Computed values

We ran r²SCAN+rVV10 on the titanium dioxide (110) (brookite structure)–vanadium (110) interface (remark: this method failed a lab check: a work of adhesion's change between two substrates) and found that its interfacial work of separation is 2.89 J/m², its work of adhesion (limited to the metal's work of cohesion) is 2.89 J/m² and its Young's contact angle is 90.7 degrees.

We ran r²SCAN+rVV10 on bismuth diselenide (100) with a lanthanum copper oxyselenide (102) overlayer and found that its interfacial work of separation is 0.863 J/m², its shortest interfacial contact distance is 2.51 Å and its interface dipole Δ is -0.633 eV.

We ran r²SCAN+rVV10 on xenon (111) with a GeAsSe (001) overlayer and found that its interfacial work of separation is 0.146 J/m², its shortest interfacial contact distance is 3.97 Å and its interface dipole Δ is 0.0825 eV.

We ran r²SCAN+rVV10 on copper indium sulfide (101) with an AlInP2 (100) [zincblende (110)] overlayer, lattice match 3 and found that its interfacial work of separation is 0.994 J/m², its shortest interfacial contact distance is 2.14 Å and its interface dipole Δ is -0.0440 eV.

We ran r²SCAN+rVV10 on AlGaN2 (010) [wurtzite (10-10)] with a Ta3AlC2 (0001) overlayer (remark: this method failed a lab check: work of separation) and found that its interfacial work of separation is 3.86 J/m².

When lead zirconate (011) with a zinc monoarsenide (001) overlayer is calculated with r²SCAN+rVV10, the interfacial work of separation is 1.06 J/m², the shortest interfacial contact distance is 1.91 Å and the interface dipole Δ is 0.366 eV.

We ran r²SCAN+rVV10 on calcium fluoride (111) with a gallium phosphide (111)A overlayer, lattice match 3 and found that its interfacial work of separation is 0.706 J/m², its shortest interfacial contact distance is 2.15 Å and its interface dipole Δ is 1.00 eV.

We ran r²SCAN+rVV10 on P4/nmm HfSiS(001) on F-43m ScPtSb(110) (remark: this method failed a lab check: work of separation) and found that its interfacial work of separation is 0.894 J/m².

We ran r²SCAN+rVV10 on strontium peroxide (001) with an AlInAs2 (100) [zincblende (110)] overlayer and found that its interfacial work of separation is 1.40 J/m², its shortest interfacial contact distance is 1.67 Å and its interface dipole Δ is 0.185 eV.

We ran r²SCAN+rVV10 on ferroelectric orthorhombic zirconia (110) with a niobium diselenide (0001) overlayer (remark: this method failed a lab check: work of separation) and found that its interfacial work of separation is 0.548 J/m².

When Fm-3m Na2S(110) on Fm-3m ScN(100) is calculated with r²SCAN+rVV10, the interfacial work of separation is 0.625 J/m², the shortest interfacial contact distance is 2.68 Å and the interface dipole Δ is -0.204 eV.

We ran r²SCAN+rVV10 on R-3m KErTe2(10-14) on F-43m GaAs(110) and found that its interfacial work of separation is 0.341 J/m², its shortest interfacial contact distance is 2.65 Å and its interface dipole Δ is -0.779 eV.

We ran r²SCAN+rVV10 on strontium titanate (100) with a beryllium telluride (110) overlayer, lattice match 4 and found that its interfacial work of separation is 0.491 J/m², its shortest interfacial contact distance is 1.55 Å and its interface dipole Δ is 1.10 eV.

We ran r²SCAN+rVV10 on lead selenide (100) with a ruthenium diselenide (100) overlayer and found that its interfacial work of separation is 1.00 J/m², its shortest interfacial contact distance is 2.59 Å and its interface dipole Δ is 0.984 eV.

When ditantalum nitride (10-10) with an yttrium dihydride (110) overlayer is calculated with r²SCAN+rVV10, the interfacial work of separation is 2.71 J/m², the shortest interfacial contact distance is 1.89 Å and the work function difference (film minus the substrate) is -2.46 eV.

We ran r²SCAN+rVV10 on cobalt monosilicide (100) with a vanadium (110) overlayer, lattice match 4 and found that its interfacial work of separation is 5.01 J/m², its shortest interfacial contact distance is 2.38 Å and its work function difference (film minus the substrate) is 0.296 eV.

We ran r²SCAN+rVV10 on hexagonal molybdenum ditelluride (0001) with a bismuth phosphate (0001) overlayer, lattice match 2 and found that its interfacial work of separation is 0.300 J/m², its shortest interfacial contact distance is 3.09 Å and its interface dipole Δ is 0.448 eV.

We ran r²SCAN+rVV10 on YNiBi (100) with a calcium selenide (100) overlayer and found that its interfacial work of separation is 0.843 J/m², its shortest interfacial contact distance is 2.41 Å and its interface dipole Δ is -1.03 eV.

We ran r²SCAN+rVV10 on hexagonal boron nitride (0001) with a tantalum carbide (100) overlayer (remark: this method failed a lab check: work of separation) and found that its interfacial work of separation is 0.511 J/m².

When P4/mmm CoPt(001) on Pm-3m Mg3NF3(100) is calculated with r²SCAN+rVV10 (remark: this method failed a lab check: work of separation), the interfacial work of separation is 1.37 J/m².

We ran r²SCAN+rVV10 on the yttrium orthosilicate (001) (X2 oxyorthosilicate type)–tungsten (110) interface (remark: this method failed a lab check: a work of adhesion's change between two substrates) and found that its interfacial work of separation is 1.46 J/m², its work of adhesion (limited to the metal's work of cohesion) is 1.46 J/m² and its Young's contact angle is 129 degrees.

We ran r²SCAN+rVV10 on Fd-3m ScNi2(110) on Fd-3m YNi2(110), fit 3 and found that its interfacial work of separation is 4.37 J/m², its shortest interfacial contact distance is 2.45 Å and its work function difference (film minus the substrate) is 0.961 eV.

When titanium carbide (100) with an indium bismuthide (001) overlayer is calculated with r²SCAN+rVV10, the interfacial work of separation is 0.515 J/m², the shortest interfacial contact distance is 2.43 Å and the work function difference (film minus the substrate) is -0.0753 eV.

When copper (100) with a tantalum arsenide (001) overlayer, lattice match 2 is calculated with r²SCAN+rVV10, the interfacial work of separation is 1.94 J/m², the shortest interfacial contact distance is 2.68 Å and the work function difference (film minus the substrate) is -0.122 eV.